DFT results

LDA predicts that a 2D sheet of calcium hydride bromide (P4/nmm) (1-layer) has a theoretical smallest direct gap of 3.939 eV.

PBEsol predicts that ordered Cd0.5Hg0.5Te (11-20) (P3m1) (film thickness 6.9 Å) has a theoretical smallest direct gap of 1.422 eV.